interstitial H near the interface of amorphous Al2O3 on amorphous InGaZn4O7 (4.0 Å into the amorphous Al2O3 from interface 1, bonded to 1 O at charge +1, bonded to 2 Al at charge -1) was studied in DFT-r2SCAN (remark: one site in one model; one charge is only metastable; the same calculation in HSE06 missed its lab check), where its Fermi level above the amorphous InGaZn4O7 VBM at which charge states +1 and -1 have equal formation energy equals 2.83 eV.

Within DFT-HSE06, O vacancy decorated with 2 H atoms near the amorphous HfO2/amorphous InGaZn4O7 interface (1.8 Å into the amorphous InGaZn4O7 from interface 1) (remark: one site in one model; one charge is only metastable; the glass itself may hold the carrier; this method missed its lab check) is found to have a Fermi level above the amorphous InGaZn4O7 VBM at which charge states +1 and 0 have equal formation energy of 2.60 eV.